Relaxed structures from a DFT study of Br at the Σ9 (114)[1-10] symmetric tilt grain boundary in bcc Mo

They can include metastable forms and reference structures, such as a clean host or a free molecule. Learned potentials proposed many of the starting structures, and made any amorphous part.

A periodic cell (1 Br and 143 Mo atoms), relaxed in r2SCAN with the first 20 atoms held:
144
Lattice="8.9117 0 0 0 9.4523 0 0 0 27.2938" pbc="T T T"
Mo 1.114 3.699 0.082
Mo 5.57 3.699 0.082
Mo 3.342 8.425 0.082
Mo 7.798 8.425 0.082
Mo 1.114 1.07 0.304
Mo 5.57 1.07 0.304
Mo 3.342 5.796 0.304
Mo 7.798 5.796 0.304
Mo 3.342 3.192 1.466
Mo 7.798 3.192 1.466
Mo 1.114 7.918 1.466
Mo 5.57 7.918 1.466
Mo 3.342 0.528 25.355
Mo 7.798 0.528 25.355
Mo 1.114 5.255 25.355
Mo 5.57 5.255 25.355
Mo 3.342 3.078 26.033
Mo 7.798 3.078 26.033
Mo 1.114 7.804 26.033
Mo 5.57 7.804 26.033
Mo 3.342 0.624 2.09
Mo 7.798 0.625 2.09
Mo 1.115 5.349 2.091
Mo 5.57 5.351 2.089
Mo 1.116 2.66 2.863
Mo 5.571 2.661 2.863
Mo 3.342 7.387 2.864
Mo 7.799 7.386 2.863
Mo 1.115 0.06 3.559
Mo 5.571 0.061 3.559
Mo 3.343 4.786 3.558
Mo 7.799 4.785 3.557
Mo 3.341 2.128 4.352
Mo 7.798 2.128 4.351
Mo 1.114 6.856 4.351
Mo 5.57 6.854 4.351
Mo 1.114 4.253 5.055
Mo 5.571 4.253 5.051
Mo 3.342 8.978 5.052
Mo 7.799 8.979 5.052
Mo 1.114 1.621 5.821
Mo 5.57 1.621 5.815
Mo 3.342 6.348 5.817
Mo 7.798 6.348 5.818
Mo 3.344 3.733 6.53
Mo 7.796 3.733 6.529
Mo 1.114 8.456 6.533
Mo 5.57 8.458 6.531
Mo 3.341 1.085 7.323
Mo 7.799 1.085 7.322
Mo 1.113 5.81 7.321
Mo 5.569 5.815 7.324
Mo 1.113 3.197 8.032
Mo 5.569 3.198 8.03
Mo 3.341 7.924 8.032
Mo 7.796 7.925 8.032
Mo 1.112 0.56 8.787
Mo 5.568 0.576 8.784
Mo 3.34 5.301 8.787
Mo 7.796 5.301 8.787
Mo 3.337 2.695 9.496
Mo 7.8 2.696 9.495
Mo 1.113 7.414 9.504
Mo 5.569 7.415 9.496
Mo 3.338 0.031 10.29
Mo 7.8 0.032 10.29
Mo 1.113 4.776 10.292
Mo 5.567 4.761 10.288
Mo 1.113 2.18 10.942
Mo 5.569 2.158 10.996
Mo 3.334 6.901 11.012
Mo 7.802 6.9 11.011
Mo 3.337 4.179 11.71
Mo 7.799 4.18 11.708
Mo 5.569 8.911 11.705
Mo 1.112 8.966 11.784
Mo 3.35 1.619 12.371
Mo 7.788 1.62 12.371
Mo 1.113 6.386 12.393
Mo 5.569 6.358 12.368
Mo 5.57 1.035 13.729
Br 1.112 1.089 13.745
Mo 3.341 5.718 13.736
Mo 7.796 5.717 13.735
Mo 1.111 3.693 13.771
Mo 5.567 3.673 13.916
Mo 3.449 8.303 13.927
Mo 7.682 8.302 13.919
Mo 3.366 1.547 15.125
Mo 7.769 1.546 15.126
Mo 1.112 6.294 15.113
Mo 5.567 6.278 15.113
Mo 1.111 8.869 15.662
Mo 3.339 4.112 15.757
Mo 7.794 4.113 15.757
Mo 5.568 8.836 15.757
Mo 1.111 2.103 16.549
Mo 5.567 2.075 16.505
Mo 3.331 6.809 16.501
Mo 7.804 6.808 16.5
Mo 1.112 4.686 17.21
Mo 5.567 4.673 17.206
Mo 3.338 9.401 17.198
Mo 7.798 9.401 17.198
Mo 3.337 2.607 18.004
Mo 7.799 2.608 18.004
Mo 1.112 7.327 17.992
Mo 5.568 7.324 18
Mo 1.112 0.468 18.694
Mo 5.568 0.483 18.702
Mo 3.337 5.207 18.704
Mo 7.8 5.208 18.703
Mo 1.113 3.1 19.458
Mo 5.568 3.104 19.459
Mo 3.34 7.833 19.462
Mo 7.797 7.833 19.462
Mo 3.34 0.994 20.176
Mo 7.798 0.993 20.176
Mo 1.113 5.718 20.18
Mo 5.569 5.722 20.175
Mo 3.344 3.639 20.973
Mo 7.796 3.638 20.973
Mo 1.114 8.36 20.965
Mo 5.57 8.365 20.97
Mo 1.114 1.521 21.672
Mo 5.569 1.522 21.678
Mo 7.796 6.25 21.678
Mo 3.342 6.25 21.677
Mo 1.114 4.147 22.426
Mo 5.57 4.146 22.431
Mo 3.342 8.873 22.43
Mo 7.798 8.873 22.43
Mo 3.341 2.023 23.148
Mo 7.798 2.023 23.149
Mo 1.114 6.752 23.148
Mo 5.57 6.751 23.147
Mo 3.342 4.683 23.94
Mo 7.799 4.684 23.94
Mo 1.114 9.409 23.936
Mo 5.571 9.409 23.938
Mo 1.115 2.558 24.646
Mo 5.57 2.559 24.648
Mo 3.343 7.284 24.647
Mo 7.8 7.284 24.648

A slab (1 Br and 144 Mo atoms), relaxed in r2SCAN with the first 20 atoms held:
145
Lattice="8.9117 0 0 0 9.4523 0 0 0 38.85" pbc="T T F"
Mo 3.34 0.533 18.124
Mo 7.796 0.533 18.124
Mo 1.112 5.259 18.124
Mo 5.568 5.259 18.124
Mo 3.34 3.082 18.81
Mo 7.796 3.082 18.81
Mo 1.112 7.808 18.81
Mo 5.568 7.808 18.81
Mo 1.112 3.729 20.151
Mo 5.568 3.729 20.151
Mo 3.34 8.455 20.151
Mo 7.796 8.455 20.151
Mo 1.112 1.107 20.379
Mo 5.568 1.107 20.379
Mo 3.34 5.833 20.379
Mo 7.796 5.833 20.379
Mo 3.34 3.213 21.536
Mo 7.796 3.213 21.536
Mo 1.112 7.939 21.536
Mo 5.568 7.939 21.536
Mo 1.112 1.049 6.497
Mo 5.567 1.049 6.497
Mo 3.339 5.775 6.497
Mo 7.795 5.775 6.497
Mo 1.11 3.508 7.136
Mo 5.565 3.508 7.136
Mo 3.338 8.234 7.136
Mo 7.794 8.234 7.136
Mo 3.338 1.495 7.759
Mo 7.794 1.495 7.759
Mo 1.11 6.221 7.759
Mo 5.566 6.221 7.759
Mo 3.339 4.135 8.454
Mo 7.795 4.135 8.454
Mo 1.111 8.862 8.454
Mo 5.567 8.862 8.454
Mo 1.111 2.074 9.287
Mo 5.567 2.074 9.287
Mo 3.339 6.801 9.287
Mo 7.795 6.801 9.287
Mo 1.11 4.682 10.005
Mo 5.566 4.682 10.005
Mo 3.338 9.408 10.005
Mo 7.794 9.408 10.005
Mo 3.339 2.569 10.749
Mo 7.795 2.569 10.749
Mo 1.111 7.295 10.749
Mo 5.567 7.295 10.749
Mo 1.111 0.454 11.473
Mo 5.567 0.454 11.473
Mo 3.339 5.181 11.473
Mo 7.795 5.181 11.473
Mo 1.111 3.088 12.248
Mo 5.567 3.088 12.248
Mo 3.339 7.814 12.248
Mo 7.795 7.814 12.248
Mo 3.339 0.99 12.961
Mo 7.795 0.99 12.961
Mo 1.111 5.716 12.961
Mo 5.567 5.716 12.961
Mo 3.339 3.627 13.724
Mo 7.795 3.627 13.724
Mo 1.111 8.353 13.724
Mo 5.567 8.353 13.724
Mo 1.111 1.516 14.448
Mo 5.567 1.516 14.447
Mo 3.34 6.242 14.447
Mo 7.795 6.242 14.447
Mo 1.112 4.14 15.204
Mo 5.568 4.14 15.204
Mo 3.34 8.866 15.204
Mo 7.796 8.866 15.204
Mo 3.341 2.019 15.926
Mo 7.796 2.019 15.926
Mo 1.113 6.745 15.926
Mo 5.568 6.745 15.926
Mo 3.341 4.676 16.703
Mo 7.797 4.676 16.703
Mo 1.113 9.402 16.703
Mo 5.569 9.402 16.703
Mo 1.113 2.556 17.425
Mo 5.569 2.556 17.424
Mo 3.341 7.282 17.424
Mo 7.797 7.282 17.424
Mo 3.34 0.648 22.166
Mo 7.795 0.648 22.166
Mo 1.112 5.374 22.163
Mo 5.568 5.374 22.166
Mo 1.113 2.687 22.933
Mo 5.568 2.686 22.933
Mo 3.341 7.412 22.931
Mo 7.796 7.412 22.931
Mo 1.112 0.087 23.627
Mo 5.568 0.086 23.629
Mo 3.341 4.811 23.63
Mo 7.795 4.812 23.629
Mo 3.339 2.157 24.424
Mo 7.795 2.157 24.424
Mo 1.111 6.884 24.423
Mo 5.566 6.882 24.423
Mo 1.111 4.28 25.131
Mo 5.566 4.28 25.136
Mo 3.339 9.007 25.135
Mo 7.794 9.007 25.135
Mo 1.11 1.649 25.886
Mo 5.566 1.649 25.889
Mo 3.338 6.376 25.885
Mo 7.794 6.376 25.885
Mo 3.339 3.759 26.599
Mo 7.793 3.759 26.599
Mo 1.11 8.486 26.587
Mo 5.566 8.485 26.598
Mo 3.34 1.115 27.387
Mo 7.79 1.115 27.387
Mo 1.109 5.844 27.389
Mo 5.566 5.842 27.393
Mo 1.109 3.232 28.105
Mo 5.565 3.231 28.113
Mo 3.338 7.956 28.103
Mo 7.792 7.956 28.104
Mo 1.108 0.607 28.849
Mo 5.564 0.625 28.857
Mo 3.341 5.349 28.85
Mo 7.787 5.349 28.851
Mo 1.109 7.456 29.536
Mo 3.35 2.736 29.565
Mo 7.78 2.735 29.565
Mo 5.565 7.47 29.561
Mo 3.329 0.068 30.401
Mo 7.8 0.068 30.401
Mo 1.109 4.823 30.392
Mo 5.565 4.802 30.416
Mo 1.107 2.208 31.026
Mo 5.564 2.157 31.112
Mo 3.334 6.896 31.088
Mo 7.795 6.896 31.088
Mo 3.327 4.162 31.711
Mo 7.8 4.162 31.712
Mo 5.563 8.924 31.71
Mo 1.108 8.917 31.783
Mo 1.108 6.46 32.349
Mo 5.564 6.463 32.348
Mo 3.215 1.699 32.381
Mo 7.914 1.699 32.382
Br 1.108 0.882 34.108

A slab (1 Br and 144 Mo atoms), relaxed in r2SCAN with the first 20 atoms held:
145
Lattice="8.9117 0 0 0 9.4523 0 0 0 38.85" pbc="T T F"
Mo 3.34 0.533 18.124
Mo 7.796 0.533 18.124
Mo 1.112 5.259 18.124
Mo 5.568 5.259 18.124
Mo 3.34 3.082 18.81
Mo 7.796 3.082 18.81
Mo 1.112 7.808 18.81
Mo 5.568 7.808 18.81
Mo 1.112 3.729 20.151
Mo 5.568 3.729 20.151
Mo 3.34 8.455 20.151
Mo 7.796 8.455 20.151
Mo 1.112 1.107 20.379
Mo 5.568 1.107 20.379
Mo 3.34 5.833 20.379
Mo 7.796 5.833 20.379
Mo 3.34 3.213 21.536
Mo 7.796 3.213 21.536
Mo 1.112 7.939 21.536
Mo 5.568 7.939 21.536
Br 5.577 2.875 4.537
Mo 5.574 1.111 6.449
Mo 1.117 1.051 6.505
Mo 3.331 5.78 6.489
Mo 7.816 5.78 6.489
Mo 1.115 3.489 7.138
Mo 5.571 3.62 7.087
Mo 3.374 8.235 7.148
Mo 7.769 8.234 7.149
Mo 3.37 1.493 7.759
Mo 7.772 1.493 7.759
Mo 1.115 6.217 7.76
Mo 5.571 6.227 7.767
Mo 1.116 8.871 8.449
Mo 3.352 4.141 8.451
Mo 7.792 4.141 8.451
Mo 5.572 8.82 8.493
Mo 1.116 2.085 9.288
Mo 5.572 2.077 9.273
Mo 3.336 6.803 9.286
Mo 7.807 6.803 9.287
Mo 1.115 4.684 10.011
Mo 5.571 4.687 10.004
Mo 3.345 9.418 9.999
Mo 7.796 9.417 9.999
Mo 3.347 2.573 10.743
Mo 7.795 2.573 10.743
Mo 1.116 7.301 10.752
Mo 5.572 7.304 10.754
Mo 1.115 0.459 11.468
Mo 5.571 0.46 11.471
Mo 3.342 5.183 11.474
Mo 7.8 5.183 11.474
Mo 1.115 3.09 12.247
Mo 5.571 3.091 12.246
Mo 3.343 7.816 12.249
Mo 7.799 7.816 12.249
Mo 3.342 0.992 12.958
Mo 7.799 0.992 12.958
Mo 1.114 5.718 12.963
Mo 5.57 5.717 12.965
Mo 3.342 3.628 13.723
Mo 7.799 3.629 13.723
Mo 1.114 8.356 13.725
Mo 5.571 8.357 13.726
Mo 1.114 1.518 14.447
Mo 5.57 1.519 14.446
Mo 3.342 6.245 14.448
Mo 7.798 6.245 14.447
Mo 1.115 4.143 15.203
Mo 5.57 4.144 15.203
Mo 3.343 8.868 15.204
Mo 7.798 8.868 15.205
Mo 3.342 2.021 15.925
Mo 7.798 2.022 15.925
Mo 1.114 6.747 15.927
Mo 5.57 6.747 15.928
Mo 3.342 4.677 16.703
Mo 7.798 4.677 16.703
Mo 1.114 9.403 16.703
Mo 5.57 9.405 16.703
Mo 1.114 2.557 17.424
Mo 5.57 2.557 17.425
Mo 3.342 7.284 17.424
Mo 7.798 7.284 17.424
Mo 3.34 0.647 22.167
Mo 7.796 0.647 22.167
Mo 1.112 5.373 22.167
Mo 5.568 5.373 22.167
Mo 1.113 2.684 22.931
Mo 5.569 2.684 22.931
Mo 3.341 7.41 22.931
Mo 7.797 7.41 22.932
Mo 1.112 0.083 23.63
Mo 5.568 0.083 23.63
Mo 3.34 4.81 23.63
Mo 7.796 4.81 23.63
Mo 3.339 2.154 24.423
Mo 7.795 2.154 24.423
Mo 1.111 6.881 24.423
Mo 5.567 6.881 24.423
Mo 1.111 4.278 25.135
Mo 5.567 4.278 25.135
Mo 3.339 9.004 25.135
Mo 7.795 9.004 25.135
Mo 1.111 1.646 25.885
Mo 5.566 1.646 25.885
Mo 3.338 6.372 25.885
Mo 7.794 6.372 25.885
Mo 3.339 3.756 26.596
Mo 7.794 3.756 26.596
Mo 1.111 8.482 26.596
Mo 5.566 8.482 26.596
Mo 3.338 1.113 27.388
Mo 7.794 1.113 27.388
Mo 1.11 5.84 27.388
Mo 5.566 5.839 27.388
Mo 1.11 3.229 28.104
Mo 5.566 3.229 28.104
Mo 3.338 7.956 28.104
Mo 7.793 7.956 28.104
Mo 1.109 0.617 28.847
Mo 5.565 0.617 28.847
Mo 3.337 5.343 28.847
Mo 7.793 5.343 28.847
Mo 3.338 2.735 29.561
Mo 7.794 2.735 29.561
Mo 1.11 7.461 29.561
Mo 5.566 7.461 29.561
Mo 3.338 0.069 30.401
Mo 7.794 0.069 30.401
Mo 1.11 4.795 30.401
Mo 5.566 4.795 30.401
Mo 1.109 2.155 31.093
Mo 5.565 2.155 31.093
Mo 3.337 6.881 31.093
Mo 7.793 6.881 31.093
Mo 3.336 4.172 31.713
Mo 7.792 4.172 31.713
Mo 1.109 8.898 31.713
Mo 5.564 8.898 31.713
Mo 3.337 1.714 32.356
Mo 7.793 1.714 32.356
Mo 1.11 6.44 32.356
Mo 5.565 6.44 32.356

A slab (1 Br and 144 Mo atoms), relaxed in r2SCAN with the first 20 atoms held:
145
Lattice="8.9117 0 0 0 9.4523 0 0 0 38.85" pbc="T T F"
Mo 3.34 0.533 18.124
Mo 7.796 0.533 18.124
Mo 1.112 5.259 18.124
Mo 5.568 5.259 18.124
Mo 3.34 3.082 18.81
Mo 7.796 3.082 18.81
Mo 1.112 7.808 18.81
Mo 5.568 7.808 18.81
Mo 1.112 3.729 20.151
Mo 5.568 3.729 20.151
Mo 3.34 8.455 20.151
Mo 7.796 8.455 20.151
Mo 1.112 1.107 20.379
Mo 5.568 1.107 20.379
Mo 3.34 5.833 20.379
Mo 7.796 5.833 20.379
Mo 3.34 3.213 21.536
Mo 7.796 3.213 21.536
Mo 1.112 7.939 21.536
Mo 5.568 7.939 21.536
Br 6.63 4.165 4.639
Mo 1.115 1.061 6.507
Mo 5.563 1.063 6.498
Mo 7.721 5.679 6.472
Mo 3.327 5.789 6.488
Mo 1.114 3.512 7.138
Mo 5.576 3.553 7.066
Mo 3.345 8.239 7.138
Mo 7.797 8.219 7.143
Mo 3.353 1.508 7.756
Mo 7.787 1.492 7.773
Mo 1.124 6.216 7.754
Mo 5.553 6.238 7.794
Mo 3.343 4.134 8.442
Mo 1.11 8.868 8.446
Mo 7.791 4.136 8.476
Mo 5.573 8.869 8.453
Mo 1.114 2.081 9.291
Mo 5.569 2.079 9.295
Mo 3.336 6.806 9.29
Mo 7.801 6.808 9.277
Mo 1.109 4.686 10.008
Mo 5.562 4.676 10.001
Mo 3.341 9.412 10.002
Mo 7.795 9.418 9.997
Mo 3.34 2.571 10.744
Mo 1.111 7.298 10.748
Mo 7.794 2.568 10.758
Mo 5.572 7.298 10.753
Mo 1.113 0.456 11.47
Mo 5.566 0.456 11.468
Mo 3.338 5.181 11.472
Mo 7.797 5.182 11.475
Mo 1.111 3.09 12.248
Mo 3.339 7.817 12.248
Mo 7.796 7.816 12.246
Mo 5.566 3.091 12.252
Mo 3.34 0.991 12.96
Mo 7.795 0.992 12.959
Mo 1.111 5.717 12.961
Mo 5.566 5.717 12.96
Mo 3.339 3.629 13.724
Mo 7.795 3.631 13.725
Mo 1.112 8.355 13.723
Mo 5.568 8.355 13.726
Mo 1.112 1.518 14.447
Mo 5.567 1.517 14.445
Mo 3.341 6.244 14.447
Mo 7.795 6.244 14.448
Mo 1.112 4.143 15.205
Mo 5.568 4.143 15.205
Mo 3.34 8.868 15.204
Mo 7.797 8.867 15.205
Mo 3.341 2.02 15.926
Mo 7.797 2.019 15.926
Mo 1.113 6.747 15.926
Mo 5.568 6.747 15.925
Mo 3.341 4.676 16.703
Mo 7.797 4.677 16.703
Mo 1.113 9.402 16.703
Mo 5.569 9.402 16.705
Mo 1.113 2.557 17.423
Mo 5.569 2.557 17.423
Mo 3.341 7.283 17.424
Mo 7.797 7.283 17.424
Mo 3.34 0.647 22.167
Mo 7.796 0.647 22.167
Mo 1.112 5.373 22.167
Mo 5.568 5.374 22.167
Mo 1.113 2.684 22.931
Mo 5.569 2.684 22.931
Mo 3.341 7.41 22.932
Mo 7.797 7.41 22.932
Mo 1.112 0.084 23.63
Mo 5.568 0.084 23.63
Mo 3.34 4.81 23.63
Mo 7.796 4.81 23.63
Mo 3.339 2.155 24.423
Mo 7.795 2.155 24.423
Mo 1.111 6.881 24.424
Mo 5.567 6.881 24.424
Mo 1.111 4.278 25.135
Mo 5.567 4.278 25.135
Mo 3.339 9.004 25.135
Mo 7.795 9.004 25.135
Mo 1.111 1.646 25.885
Mo 5.566 1.646 25.885
Mo 3.339 6.372 25.885
Mo 7.794 6.372 25.885
Mo 3.339 3.756 26.596
Mo 7.795 3.756 26.596
Mo 1.111 8.482 26.596
Mo 5.567 8.482 26.596
Mo 3.338 1.114 27.388
Mo 7.794 1.114 27.388
Mo 1.11 5.84 27.388
Mo 5.566 5.84 27.388
Mo 1.11 3.23 28.105
Mo 5.566 3.23 28.105
Mo 3.338 7.956 28.105
Mo 7.794 7.956 28.105
Mo 1.109 0.617 28.847
Mo 5.565 0.617 28.847
Mo 3.337 5.343 28.847
Mo 7.793 5.343 28.847
Mo 3.338 2.735 29.562
Mo 7.794 2.735 29.562
Mo 1.11 7.462 29.562
Mo 5.566 7.462 29.562
Mo 3.338 0.069 30.402
Mo 7.794 0.069 30.402
Mo 1.11 4.795 30.402
Mo 5.566 4.796 30.402
Mo 1.11 2.155 31.094
Mo 5.566 2.155 31.094
Mo 3.338 6.881 31.094
Mo 7.793 6.881 31.094
Mo 3.337 4.173 31.713
Mo 7.792 4.173 31.713
Mo 1.109 8.899 31.713
Mo 5.565 8.899 31.713
Mo 3.338 1.714 32.356
Mo 7.794 1.714 32.356
Mo 1.11 6.441 32.356
Mo 5.566 6.441 32.356

A slab (1 Br and 143 Mo atoms), relaxed in r2SCAN with the first 20 atoms held:
144
Lattice="8.9117 0 0 0 9.4523 0 0 0 38.85" pbc="T T F"
Mo 3.34 0.533 18.124
Mo 7.796 0.533 18.124
Mo 1.112 5.259 18.124
Mo 5.568 5.259 18.124
Mo 3.34 3.082 18.81
Mo 7.796 3.082 18.81
Mo 1.112 7.808 18.81
Mo 5.568 7.808 18.81
Mo 1.112 3.729 20.151
Mo 5.568 3.729 20.151
Mo 3.34 8.455 20.151
Mo 7.796 8.455 20.151
Mo 1.112 1.107 20.379
Mo 5.568 1.107 20.379
Mo 3.34 5.833 20.379
Mo 7.796 5.833 20.379
Mo 3.34 3.213 21.536
Mo 7.796 3.213 21.536
Mo 1.112 7.939 21.536
Mo 5.568 7.939 21.536
Mo 5.569 0.999 6.516
Mo 3.348 5.801 6.529
Mo 7.789 5.801 6.529
Mo 1.115 0.724 6.554
Mo 3.306 8.264 7.131
Mo 7.83 8.263 7.132
Mo 5.569 3.45 7.157
Mo 5.567 6.228 7.746
Mo 3.297 1.471 7.8
Mo 7.838 1.469 7.8
Mo 1.112 6.229 7.793
Mo 3.35 4.17 8.475
Mo 7.787 4.171 8.474
Mo 1.112 8.82 8.52
Mo 5.568 8.871 8.46
Mo 1.112 2.106 9.218
Mo 5.568 2.067 9.272
Mo 3.34 6.794 9.31
Mo 7.795 6.795 9.31
Mo 1.111 4.664 9.971
Mo 5.567 4.678 9.963
Mo 3.345 9.424 10.006
Mo 7.789 9.424 10.007
Mo 5.567 7.301 10.748
Mo 3.335 2.585 10.751
Mo 7.8 2.586 10.751
Mo 1.113 7.292 10.775
Mo 1.111 0.473 11.464
Mo 5.568 0.463 11.485
Mo 3.337 5.185 11.479
Mo 7.798 5.187 11.479
Mo 1.112 3.094 12.241
Mo 5.568 3.093 12.232
Mo 3.337 7.824 12.262
Mo 7.798 7.824 12.262
Mo 1.111 5.718 12.948
Mo 5.567 5.715 12.944
Mo 3.339 1 12.957
Mo 7.796 1 12.957
Mo 3.337 3.634 13.727
Mo 7.798 3.634 13.727
Mo 1.112 8.357 13.733
Mo 5.567 8.361 13.723
Mo 1.112 1.52 14.44
Mo 5.567 1.522 14.449
Mo 3.343 6.247 14.45
Mo 7.792 6.247 14.45
Mo 1.113 4.144 15.203
Mo 5.568 4.14 15.201
Mo 3.34 8.873 15.209
Mo 7.796 8.873 15.208
Mo 3.339 2.021 15.926
Mo 7.797 2.021 15.926
Mo 1.112 6.748 15.919
Mo 5.569 6.746 15.92
Mo 3.341 4.679 16.705
Mo 7.796 4.679 16.705
Mo 1.113 9.405 16.706
Mo 5.568 9.403 16.702
Mo 1.113 2.558 17.42
Mo 5.569 2.558 17.425
Mo 3.34 7.284 17.426
Mo 7.797 7.284 17.425
Mo 3.34 0.649 22.166
Mo 7.795 0.649 22.166
Mo 1.111 5.374 22.167
Mo 5.567 5.374 22.167
Mo 1.112 2.687 22.933
Mo 5.568 2.687 22.933
Mo 3.34 7.412 22.93
Mo 7.796 7.411 22.931
Mo 1.111 0.085 23.629
Mo 5.567 0.085 23.629
Mo 3.339 4.813 23.631
Mo 7.795 4.811 23.631
Mo 3.337 2.157 24.425
Mo 7.793 2.156 24.424
Mo 1.11 6.883 24.423
Mo 5.565 6.883 24.423
Mo 1.109 4.279 25.136
Mo 5.566 4.279 25.136
Mo 3.338 9.007 25.133
Mo 7.793 9.007 25.134
Mo 1.109 1.648 25.887
Mo 5.565 1.649 25.887
Mo 3.337 6.374 25.881
Mo 7.793 6.374 25.883
Mo 3.337 3.759 26.598
Mo 7.793 3.757 26.597
Mo 1.109 8.483 26.594
Mo 5.565 8.484 26.594
Mo 3.336 1.119 27.39
Mo 7.792 1.118 27.393
Mo 1.107 5.842 27.387
Mo 5.565 5.842 27.388
Mo 1.112 3.234 28.11
Mo 5.56 3.233 28.111
Mo 3.335 7.964 28.1
Mo 7.791 7.961 28.102
Mo 3.335 5.348 28.848
Mo 7.79 5.345 28.841
Mo 1.109 0.626 28.854
Mo 5.56 0.625 28.853
Mo 3.336 2.739 29.575
Mo 7.792 2.744 29.56
Mo 1.1 7.462 29.561
Mo 5.57 7.463 29.56
Mo 3.334 0.028 30.363
Mo 7.791 0.078 30.405
Mo 1.115 4.801 30.402
Mo 5.556 4.801 30.404
Mo 1.133 2.152 31.092
Mo 5.537 2.152 31.095
Mo 3.336 6.887 31.085
Mo 7.79 6.878 31.092
Mo 7.789 4.154 31.709
Mo 1.136 8.897 31.7
Mo 5.533 8.899 31.7
Mo 3.332 4.278 31.761
Mo 7.79 1.716 32.347
Mo 3.333 1.773 32.403
Mo 1.095 6.441 32.362
Mo 5.577 6.449 32.363
Br 3.327 3.538 34.316

A slab (144 Mo atoms), relaxed in r2SCAN with the first 20 atoms held:
144
Lattice="8.9117 0 0 0 9.4523 0 0 0 38.85" pbc="T T F"
Mo 3.34 0.533 18.124
Mo 7.796 0.533 18.124
Mo 1.112 5.259 18.124
Mo 5.568 5.259 18.124
Mo 3.34 3.082 18.81
Mo 7.796 3.082 18.81
Mo 1.112 7.808 18.81
Mo 5.568 7.808 18.81
Mo 1.112 3.729 20.151
Mo 5.568 3.729 20.151
Mo 3.34 8.455 20.151
Mo 7.796 8.455 20.151
Mo 1.112 1.107 20.379
Mo 5.568 1.107 20.379
Mo 3.34 5.833 20.379
Mo 7.796 5.833 20.379
Mo 3.34 3.213 21.536
Mo 7.796 3.213 21.536
Mo 1.112 7.939 21.536
Mo 5.568 7.939 21.536
Mo 5.569 0.994 6.516
Mo 3.346 5.794 6.529
Mo 7.789 5.794 6.529
Mo 1.115 0.718 6.555
Mo 3.307 8.255 7.132
Mo 7.829 8.254 7.133
Mo 5.568 3.441 7.158
Mo 5.566 6.219 7.747
Mo 3.297 1.462 7.803
Mo 7.838 1.461 7.802
Mo 1.111 6.221 7.793
Mo 3.35 4.163 8.476
Mo 7.786 4.163 8.476
Mo 1.112 8.813 8.519
Mo 5.568 8.862 8.461
Mo 1.112 2.098 9.22
Mo 5.568 2.058 9.274
Mo 3.339 6.786 9.311
Mo 7.795 6.786 9.31
Mo 1.111 4.656 9.973
Mo 5.567 4.67 9.965
Mo 3.345 9.415 10.008
Mo 7.789 9.415 10.009
Mo 5.567 7.293 10.749
Mo 3.335 2.578 10.752
Mo 7.8 2.578 10.752
Mo 1.112 7.284 10.776
Mo 1.111 0.465 11.465
Mo 5.568 0.456 11.486
Mo 3.337 5.178 11.481
Mo 7.798 5.179 11.481
Mo 1.111 3.087 12.242
Mo 5.568 3.086 12.234
Mo 3.337 7.817 12.264
Mo 7.798 7.817 12.263
Mo 1.111 5.711 12.949
Mo 5.567 5.708 12.944
Mo 3.339 0.994 12.958
Mo 7.796 0.994 12.959
Mo 3.337 3.629 13.728
Mo 7.798 3.629 13.728
Mo 1.112 8.351 13.734
Mo 5.567 8.355 13.724
Mo 1.112 1.514 14.441
Mo 5.567 1.517 14.45
Mo 3.343 6.242 14.452
Mo 7.792 6.242 14.451
Mo 1.113 4.14 15.204
Mo 5.568 4.135 15.203
Mo 3.34 8.868 15.21
Mo 7.796 8.868 15.209
Mo 3.339 2.017 15.927
Mo 7.797 2.017 15.927
Mo 1.112 6.745 15.919
Mo 5.569 6.743 15.92
Mo 3.341 4.677 16.706
Mo 7.796 4.676 16.706
Mo 1.113 9.401 16.706
Mo 5.568 9.4 16.702
Mo 1.113 2.555 17.419
Mo 5.569 2.556 17.425
Mo 3.34 7.282 17.428
Mo 7.797 7.282 17.427
Mo 3.341 0.646 22.166
Mo 7.795 0.646 22.167
Mo 1.112 5.375 22.17
Mo 5.568 5.374 22.166
Mo 1.113 2.682 22.926
Mo 5.569 2.683 22.931
Mo 3.342 7.41 22.936
Mo 7.795 7.41 22.936
Mo 1.113 0.082 23.633
Mo 5.568 0.083 23.632
Mo 3.341 4.809 23.628
Mo 7.796 4.809 23.629
Mo 3.339 2.154 24.427
Mo 7.795 2.154 24.427
Mo 1.111 6.88 24.416
Mo 5.567 6.88 24.416
Mo 1.111 4.278 25.13
Mo 5.567 4.277 25.132
Mo 3.338 9.004 25.137
Mo 7.796 9.004 25.137
Mo 5.566 1.648 25.889
Mo 1.11 1.655 25.879
Mo 3.337 6.373 25.891
Mo 7.795 6.372 25.891
Mo 3.337 3.757 26.595
Mo 7.795 3.757 26.596
Mo 1.111 8.488 26.612
Mo 5.567 8.48 26.601
Mo 3.344 1.112 27.392
Mo 7.788 1.111 27.392
Mo 1.11 5.847 27.372
Mo 5.566 5.845 27.373
Mo 1.11 3.218 28.099
Mo 5.565 3.225 28.109
Mo 3.342 7.956 28.115
Mo 7.79 7.956 28.115
Mo 1.11 0.611 28.822
Mo 5.565 0.614 28.853
Mo 3.348 5.342 28.853
Mo 7.782 5.342 28.854
Mo 3.338 2.728 29.559
Mo 7.793 2.728 29.558
Mo 1.109 7.469 29.596
Mo 5.565 7.468 29.573
Mo 1.11 4.824 30.329
Mo 3.339 0.065 30.401
Mo 7.792 0.066 30.401
Mo 5.565 4.821 30.38
Mo 1.11 2.149 31.124
Mo 5.565 2.176 31.113
Mo 3.344 6.871 31.096
Mo 7.786 6.87 31.095
Mo 1.108 8.945 31.697
Mo 5.564 8.901 31.705
Mo 3.304 4.202 31.791
Mo 7.829 4.2 31.791
Mo 3.389 1.754 32.386
Mo 7.743 1.752 32.385
Mo 1.109 6.272 32.384
Mo 5.565 6.364 32.363
Mo 1.111 3.774 33.077
